Calculated properties

compound & case & method & optical reflectivity at a wavelength of 589 nm [%] & index of refraction n for 589 nm light \\
\hline
tetragonal SrSnO$_3$ & -3.6% uniaxial strain along [110], other dimensions held & HSE06+BSE & 11.23 & 2.008 \\